1. Pb2RuNbO6 [P4/mbm]: r²SCAN (remark: doubtful: it includes the strain energy of another functional's geometry) energy relative to the I4/m order 0.905 meV/atom
2. Sr2HfTiO6 [P4/mbm]: HSE06 (remark: doubtful: it includes the strain energy of another functional's geometry) energy relative to the I4/m order 1.231 meV/atom
3. Sr2TiSnO6 [P4/mcc]: PBEsol energy relative to the I4/m order 8.106 meV/atom
4. tetragonal Sr₂ZrTiO₆ [P4/mbm]: r²SCAN (remark: doubtful: it includes the strain energy of another functional's geometry) energy relative to the I4/m order 3.333 meV/atom
5. tetragonal Sr₂HfSnO₆ [P4/mcc]: r²SCAN+rVV10 (remark: doubtful: it includes the strain energy of another functional's geometry) energy relative to the I4/m order 4.949 meV/atom
6. tetragonal Sr₂HfZrO₆ [P4/mbm]: PBE (remark: doubtful: it includes the strain energy of another functional's geometry) energy relative to the I4/m order 0.005 meV/atom
7. tetragonal Ba₂ZrSnO₆ [P4/mmm], ordered P4/mmm structure with 33% unlike-atom pairs: PW91 (remark: doubtful: it includes the strain energy of another functional's geometry) energy relative to the I4/m order 17.02 meV/atom
8. tetragonal Sr₂GaTaO₆ [P4/mbm]: r²SCAN (remark: doubtful: it includes the strain energy of another functional's geometry) energy relative to the I4/m order 25.25 meV/atom
9. tetragonal Sr₂TiRuO₆ [P4/mcc]: PBEsol (remark: doubtful: it includes the strain energy of another functional's geometry) energy relative to the I4/m order 3.362 meV/atom
10. Sr2MgWO6 [P4/mbm]: rSCAN (remark: doubtful: it includes the strain energy of another functional's geometry) energy relative to the I4/m order 199.4 meV/atom
11. tetragonal Sr₂ZrSnO₆ [P4/mcc]: LDA (remark: doubtful: it includes the strain energy of another functional's geometry) energy relative to the I4/m order 8.039 meV/atom